DFT results

According to r²SCAN, BaCo2F6 [P-31m, no. 162] has a calculated band gap of 1.87 eV.
At the HSE06 level, Ti2Sn(001) surface [I4/mmm, no. 139] (film 9.0 angstroms in thickness) shows a calculated band gap of 0.00 eV.
At the HISS level, the (11-20) surface of LuTeH [P-6m2] (5.8 Å film) shows a calculated band gap of 1.92 eV.
According to GW (G0W0 from r²SCAN), Ca2ScIn3O8 [Cm, no. 8] has a calculated band gap of 4.11 eV.